DFT results

Lu2GeO5 (space group C2/c) | the study of doping limits (r2SCAN, against HSE06's band edges) | n-type dopability limit below the conduction-band minimum (CBM): 1.06 eV
CdZnGe2As4 (space group I-4) | the study of doping limits (r2SCAN, against HSE06's band edges) | n-type dopability limit below the conduction-band minimum (CBM): -0.24 eV | p-type pinning energy relative to the VBM: -0.11 eV | lower of the two doping limits, each measured into the gap from its band edge: -0.24 eV